Simulation summary

* alpha-Al2O3 [R-3c], C on Al's site next to La on Al's site, charge -2, C1 symmetry, local vibrational mode: the highest of 2: HSE06 at r2SCAN's lattice (remark: its lab check passed, but had no case like this) vibrational frequency in the harmonic approximation 1101 1/cm
* α-quartz SiO2(10-10) with 7.6 vicinal silanols per nm², gain peak (mostly the O-H stretch of hydrogen-bonded OH bonded to Si) in the infrared difference spectrum (after less before, reacting groups only, field normal to the surface, 20 cm-1 line width) of the step O-H* + HfCl4 → O-HfCl3* + HCl, 1.3 nm² cell: r2SCAN+rVV10 (remark: such values missed their lab check in r2SCAN+rVV10; the product may have lower forms) vibrational frequency in the harmonic approximation 3477 1/cm